* Ni3Zr4S8 [P3m1]: r²SCAN ΔEf -1.5 eV atom⁻¹
* Tl2HgO2 [P2_1/c]: rev-vdW-DF2 crystallographic density Dx 9.28 g/cm3
* Co2FeSe4 [C2/m]: r2SCAN+rVV10 atomic volume 17 Å3/atom
* BaNi3V2O8(OH)2 [R-3m]: r2SCAN+U ΔEf -2.0 eV atom⁻¹
* CaS2O3·6H2O [P-1]: evGW0 from r2SCAN evGW0 direct band gap 7.80 eV
* CoNiB2 [Pmn21], ion: Co, by: vacancy: the learned potential PET-MAD (on structures that it relaxed and DFT didn't) MLIP energy barrier for cobalt migration via the vacancy mechanism 2.11 eV
* BaAl2ThO6 [P4/mmm]: r²SCAN magnetic moment per atom 0.0 μB per atom
* CaMg2Zn3P4 [P-3m1]: r2SCANh ΔEf -0.7 eV atom⁻¹